At the r2SCAN-D4/SMD//B3LYP-D4 level, the reaction of the F⁻ anion with In(OH)2(H2O)–NHIn(OH)2(H2O) (model compound for InN) that cleaves the In–N linkage in water (pathway with the entering group first bound to the metal, at 1 M etchant with 3 more explicit waters) (remark: this method missed its lab check; the change with temperature is unreliable; the metal has fewer neighbors than in many solids, so may react far more easily than its film; the metal may hold too few waters; ωB97M-V's barriers on metals are below measured ones; forms with a further bridge, which can be much lower, were left out) shows a log10 of the Eyring rate constant per bond (s⁻¹) at 80 °C and 1 M etchant of 2.4. At the PBE0-D3(BJ)/SMD//B3LYP-D4 level, the aqueous cleavage of the Si-H bond of Si(OSiH3)3-H (a cluster model of silicon's native oxide) by acid hydrolysis with H3O⁺ (3 further explicit waters, etchant at 1 mol/L, associative path) (remark: this method missed its lab check; the change with temperature is unreliable; probably too high, as the hydronium must stay beside the bond) shows a log10 of the Eyring rate constant per bond (s⁻¹) at 80 °C and 1 M etchant of -8.5 and a log10 of the Eyring rate constant per bond (s⁻¹) at 160 °C and 1 M etchant of -6.7. According to PBE0-D3(BJ)/SMD//B3LYP-D4, the rupture of the silicon-silicon bond in SiH(OSiH3)2-SiH3 (a molecular model of native oxide on Si) on attack by the OH⁻ ion in water (3 additional explicit H₂O, etchant at 1 mol L⁻¹, associative reaction path) (remark: this method missed its lab check; the change with temperature is unreliable; rough, as its top isn't a saddle) has a log10 of the Eyring rate constant per bond (s⁻¹) at 80 °C and 1 M etchant of 5.1. According to ωB97M-V/C-PCM//B3LYP-D4, the oxidative attack of H2O2 on the Ge–S bond of the GeH2(OH)–SGeH3 cluster model of GeS2 in water (explicit solvation by 3 extra waters, 1 molar etchant, oxidation in more than one elementary step) (remark: this method missed its lab check; the change with temperature is unreliable; leaves out a competing branch in which the oxidant splits; B3LYP-D4 and ωB97M-V disagree, so the saddle may be misplaced; probably too high, as this functional overestimates saddles with a long O-O bond) has a log10 of the Eyring rate constant per bond (s⁻¹) at 80 °C and 1 M etchant of -13.0.